H/Si(100)-(2×1) with H-Si-Si-H dimers, etch step (*Si)2(*SiH)Si• + COF2(g) → (*Si)2(*SiH)SiF + COF(g) (the dangling bond taking F from COF2), 1.18 nm² cell; r2SCAN+rVV10 (remark: its k-points omit Γ, so the gap may be too wide); lowest unoccupied level of the slab (after the step, with any gaseous product gone, relative to vacuum): -3.79 eV
P42/nmc tetragonal Hf0.5Zr0.5O2 containing 6.25% barium and 12.5% niobium on the metal sites, stress-free, one quasi-random Hf13Zr13Nb4Ba2O64 cell; r2SCAN+rVV10 (remark: the tetragonal cell is distorted, and is tetragonal only on average); effective coordination number of Ba: 7.8; mean bond length of Ba: 2.549 Å; effective coordination number of O: 3.0; mean bond length of O: 2.109 Å
substitutionally Ga-doped MgZnO2 (Pmc21, 6.25% of Zn sites, 1.3×10²¹ cm⁻³), ordered alloy, periodic array of neutral dopants, at the undoped r2SCAN lattice, no spin-orbit coupling; HSE06 on r2SCAN geometries (remark: not checked against measurements); Fermi level above the conduction band edge: 1.138 eV
gas-phase reaction CH3CH2NH2 → C2H4 + NH3; optB88-vdW//PBE0-D3(BJ); reaction enthalpy at 298 K: 58.2 kJ/mol
a-InGaO (In:Ga = 1:1), Ga atom (with a share of the trapped electrons; neighbours O at 1.83, 1.85 and 1.85 Å; nearest metal In at 2.79 Å; 1.63 Å from the defect) at an O vacancy with one H 4.3 Å away (charge -1; as H on metal; the missing O was bonded to 1 In and 2 Ga; the metals nearest to the vacant site are Ga at 1.6 Å, Ga at 1.7 Å, In at 1.8 Å, Ga at 2.7 Å and Ga at 4.2 Å); DFT (r2SCAN) (remark: a learned potential made the glass; metals trap two of the electrons, and in HSE06 such forms are almost never as stable as charge +1); gain of s electrons in the atom's sphere (relative to the same atom without the defect): 0.05
zinc-blende GaAs (F-43m), Zr on Ga's site, charge 0, spin 1/2, about D2 symmetry, nucleus: As with 4 Ga at 2.44 to 2.45 Å, 6.22 Å from the atom with the most spin, mean of 4 alike; hybrid DFT (HSE06) (remark: the isotropic part lacks core polarization; in a test radical the isotropic part was over 25% off the all-electron value); isotropic ⁷⁵As hyperfine coupling a: 9.00 MHz; axial ⁷⁵As hyperfine coupling b (A∥ = a + 2b): 0.86 MHz
unsupported (001) nanosheet comprising 6 cationic layers of m-Hf0.5Zr0.5O2 (P21/c), Hf and Zr in alternate planes, 2×1 cell, bare, doped with 2 In for Hf and 1 O vacancy per 53 Å² cell, dopants in the middle layers; r2SCAN+rVV10 (remark: not checked against measurements); solution energy (taking up bixbyite In2O3 and giving off monoclinic HfO2): 0.833 eV per In
a free-standing (011) film of 8 cation layers cut from polar orthorhombic (Pca21) Hf0.5Zr0.5O2, polar axis c, Hf and Zr in alternate planes, at +1.5% biaxial strain, bare; r2SCAN+rVV10 (remark: not checked against measurements; it may have no barrier to the lower form; only metastable; the k-mesh can miss a band edge); ionisation energy (polarization's positive face): 4.70 eV; ionisation energy (polarization's negative face): 6.34 eV; electron affinity (polarization's positive face): 1.79 eV; electron affinity (polarization's negative face): 3.43 eV; calculated band gap (counting any surface states): 2.91 eV
hexagonal La2O3 (P-3m1), Zn on La's site, charge +2, spin 3/2, about C3v symmetry, nucleus: Zn with 4 O at 2.00 to 2.06 Å, part of the defect, 3.36 Å from the atom with the most spin; DD-PBE0 on HSE06 geometries (remark: a lower, rearranged state exists; the ground state is unsure; the isotropic part lacks core polarization); isotropic ⁶⁷Zn hyperfine coupling a: -2.02 MHz; axial ⁶⁷Zn hyperfine coupling b (A∥ = a + 2b): 0.04 MHz
reaction NiO(tmeda)* → NiO* + tmeda* on Ni(111), tmeda: tetramethylethylenediamine; rev-vdW-DF2 (remark: this method puts whole depositions too far uphill); reaction energy (each species adsorbed separately): 1.16 eV
amorphous-phase La2Si2O7, reaction La-O + NH3 → La-NH2 + H-O of one molecule with one La-O bond, at one 2.64 Å bond picked as typical, with the attacked La bonded to 8 O, and the leaving O to 1 Si and 3 La at angles of 94°, 98° and 113° to the bond; r2SCAN+rVV10 (remark: a learned potential made the glass; other bonds change too; the attacked bond doesn't fully break; a higher saddle may lie on the way); zero-point correction to the transition-state energy (relative to the free gas and the empty glass): 0.07 eV
antiferrodistortive TiSrO3, Cd atom occupying a Ti lattice site (Cd_Ti), net spin 1 μB at charge +1 and 0 μB at charge 0, in a metastable form at charge 0; DD-r2SCAN (remark: depends on the cell's size; the host itself traps this carrier about as well; may include a distortion of the host itself); transition level above valence band (+1/0): 0.68 eV; transition level below conduction band (+1/0): 3.07 eV
ordered Ga0.125Al0.875N (Cm), Sr atom occupying an Al lattice site (Sr_Al), an ordered alloy, on the 2a site with 4 N neighbours at a mean 1.90 Å; hybrid DFT (HSE06); distance from the Sr atom to its nearest neighbour, N (charge +2): 2.26 Å; displacement of the Sr atom from the lattice site (charge +2): 0.14 Å; distance from the Sr atom to its nearest neighbour, N (charge +1): 2.28 Å; displacement of the Sr atom from the lattice site (charge +1): 0.16 Å; distance from the Sr atom to its nearest neighbour, N (charge 0): 2.29 Å; displacement of the Sr atom from the lattice site (charge 0): 0.18 Å
product complex of the gas-phase protolysis Ir(MeCp)(chd) + HBr → Ir(chd)Br + MeCpH, singlet; MeCpH: 1-methylcyclopentadiene, chd: 1,3-cyclohexadiene; ωB97X-D3(BJ); H-C distance (bond that the reaction forms): 1.10 Å; H-C Mayer bond order (bond that the reaction forms): 0.95
solid Cr(C13H14)(CO)3 (C13H14 has SMILES C=CCC1C(C)=Cc2ccccc21), molecular crystal, space group P21/c, 4 formula units per primitive cell; rev-vdW-DF2 (remark: this method missed its lab check on differences between like compounds; this functional's sublimation energies depend on the pseudopotentials); static sublimation energy (no vibrations): 129.2 kJ/mol; sublimation enthalpy at 298 K (estimated as the static energy minus 2RT): 124.3 kJ/mol; energy to separate the crystal into unrelaxed molecules: 132.8 kJ/mol; energy change of a free molecule on relaxing from its shape in the crystal: -3.6 kJ/mol
Ga2O3 with an amorphous structure, O atom (bonded to 3 Ga at 1.83 to 1.92 Å) (the higher in coupling of 2 such), defect-free, quenched sample 5; r2SCAN with semicore states (remark: such values missed their lab check; a learned potential made the glass); quadrupole coupling C_Q of ¹⁷O: 6.24 MHz
splitting of surface-bound SiBrI3 into surface-bound SiI3 and one bromine adatom on the molybdenum/silicon-terminated (110) face of tetragonal MoSi2; r2SCAN+rVV10//rev-vdW-DF2 (remark: the same calculation in rev-vdW-DF2 missed its lab check; the barrier may be too low, as DFT didn't follow the whole path); activation barrier from the adsorbed reactant: 0.40 eV; energy of the transition state relative to the gas-phase reactant: -2.64 eV
polar orthorhombic (Pca21) HfO2 with Ti on 12.5% of the cation sites, (001) film at +2% biaxial strain, one quasi-random Hf28Ti4O64 cell, uniform polarization reversal with the polar and spacer layers swapping roles; r2SCAN+rVV10 (remark: not checked against measurements); energy of the reversed state relative to the start, with the dopants left in place: -3.3 meV per formula unit; spontaneous polarization (half the charge switched along c): 39.3 μC/cm²
hydrogen interstitial defect in a-In-La-O, In/La = 5/1, mean over sites; DFT (r2SCAN) (remark: a learned potential made the glass; probably too shallow; leaves out levels buried in the valence band, so may be too shallow); filled Kohn-Sham level of H relative to the conduction band minimum (charge -1): -1.22 eV
Ge(001) 2×1 surface without co-adsorbates, reaction In(CH3)2* → InCH3* + CH3* (decomposition of an adsorbed fragment; the group's CH3 moves to a surface Ge atom that is three or more bonds from its site, and its In atom bonds to a surface Ge atom that is two bonds from its site) at the two atoms of one dimer (Ge-In(CH3)2 and Ge-CH3), 2.56 nm² cell; r2SCAN+rVV10 (remark: the reference surface relaxed to a lower form); length of the new C-Ge bond in the product: 1.98 Å; length of the new In-Ge bond in the product: 2.76 Å
ordered Mg0.125Zn0.875Se (F-43m), La atom occupying a Zn lattice site (La_Zn), an ordered alloy, on the 4b site with 4 Se neighbours at a mean 2.47 Å; hybrid DFT (HSE06); distance from the La atom to its nearest neighbour, Se (charge +1): 2.80 Å; displacement of the La atom from the lattice site (charge +1): 0.62 Å
interstitial Ti in Si-rich a-SiN:H (13 at.% H), mean over cells' lowest sites; PBEsol on r2SCAN geometries (remark: not checked against measurements; the glass is a bond-switching model; this method may prefer other sites); transition level above valence band (+2/+1): 0.27 eV
near-interface Si dangling bond (back bonds: 2 Si, 1 O) in HfSiO4 on Si(001), 0.7 Å into the Si from interface 1, the upper (001) face of Si against HfSiO4, total charge 0, reaction: Si• + H2O → Si-OH + H; hybrid DFT (HSE06) (remark: one path at one site in one model; the released atom ends up bonded, not free; not checked against measurements); energy of the final state relative to the neutral dangling bond alone and H2O in the gas: -0.51 eV
Ta4N3 (I4/mmm), H at a vacancy trap on the N sublattice, the lowest of the inequivalent N sites, H next to 6 Ta, including the vacancy's formation, H taken from H2 gas, removed N referred to the pure element; r2SCAN+rVV10 on rescaled r2SCAN geometries (remark: not checked against measurements; a site further from the vacancy may bind it more); solution energy (without zero-point energy): 1.93 eV; solution energy (with zero-point energy from r2SCAN): 1.97 eV